Computed values

HISS predicts that the GaAlS2Se(010) surface (Cm) (11.2 Å thick film) (remark: doubtful: it includes the strain energy of another functional's geometry) has a surface energy of 0.39 J/m².
DFT (PBEsol) predicts that the α′-Ag3In(111) surface (9.6 Å thick film) has a surface energy of 0.82 J/m².
DFT (PBEsol) predicts that the Co3Zn(110) surface (P4/mmm) (3.6 Å thick film) has a surface energy of 2.36 J/m².
optPBE-vdW gives the (001) surface of Fe2Pd7 (Fmmm) (11.6 Å film) (remark: doubtful: it includes the strain energy of another functional's geometry) a surface energy of 1.78 J/m².
SCAN+rVV10 gives the TiCoPtGa(100) surface (I-4m2) (5.8 Å thick film) (remark: doubtful: it includes the strain energy of another functional's geometry) a surface energy of 2.70 J/m².
PET-MAD-S 1.6 (machine-learned potential) predicts that the (101) surface of Sc3PdGa2 (P4/mmm) (12.6 Å film) has a surface energy of 1.45 J/m².
DFT (PBEsol) gives the MgCd5Te6(010) surface (Cm) (13.7 Å thick film) a surface energy of 0.27 J/m².
r2SCAN meta-GGA predicts that the (10-10) surface of MnAl5 (P-62m) (16.2 Å film) has a surface energy of 1.40 J/m².
r2SCAN meta-GGA gives the Ru4Ir(10-11) surface (R-3m) (9.2 Å thick film) a surface energy of 3.18 J/m².
HSE12 predicts that the (110) surface of Mn2FeGa (Fm-3m) (4.1 Å film) (remark: doubtful: it includes the strain energy of another functional's geometry) has a surface energy of 1.15 J/m².
vdW-DF2 gives the SrLa7(100) surface (Immm) (9.2 Å thick film) (remark: doubtful: it includes the strain energy of another functional's geometry) a surface energy of 0.85 J/m².
r2SCAN meta-GGA gives the MgAg4Al2(0001) surface (R-3m) (6.9 Å thick film) a surface energy of 0.80 J/m².
DFT (PBEsol) gives the Mn3Co3Si2(11-20) surface (R3m) (5.9 Å thick film) (remark: doubtful: the cells may be in different spin or electronic states, so their differences needn't come from the stated change) a surface energy of 2.49 J/m².
HISS gives the (010) surface of VNbO4 (Cmm2) (10.0 Å film) (remark: doubtful: it includes the strain energy of another functional's geometry) a surface energy of 0.73 J/m².
HSE06 hybrid DFT gives the Ti2PtCuAl2(11-20) surface (P-6m2) (4.3 Å thick film) (remark: doubtful: it includes the strain energy of another functional's geometry) a surface energy of 1.89 J/m².
r2SCAN meta-GGA predicts that the Rh6CoPt2(100) surface (C2/m) (16.2 Å thick film) has a surface energy of 2.61 J/m².
HSE12s predicts that the (10-10) surface of La2Pd6Al (P-3m1) (14.9 Å film) (remark: doubtful: it includes the strain energy of another functional's geometry) has a surface energy of 1.25 J/m².
optB88-vdW predicts that the Ni2CuAl(100) surface (I-4m2) (3.6 Å thick film) (remark: doubtful: it includes the strain energy of another functional's geometry) has a surface energy of 2.19 J/m².
DFT (PBEsol) gives the Ni5Al(10-10) surface (P-62m) (3.7 Å thick film) a surface energy of 2.74 J/m².
r2SCAN meta-GGA gives the LaNiBi(110) surface (F-43m) (4.7 Å thick film) a surface energy of 0.83 J/m².
PET-MAD-S 1.6 (machine-learned potential) gives the (11-20) surface of Cs3GaF6 (R-3) (13.4 Å film) a surface energy of 0.28 J/m².
MS1 gives the BaMg2AuZn(100) surface (I4mm) (4.5 Å thick film) (remark: doubtful: it includes the strain energy of another functional's geometry) a surface energy of 0.67 J/m².
DFT (PBEsol) gives the (11-20) surface of Mg2Zn3S4Te (R3m) (5.9 Å film) a surface energy of 0.39 J/m².
r2SCAN meta-GGA gives the CdZn2O3(100) surface (I-4m2) (5.0 Å thick film) a surface energy of 1.08 J/m².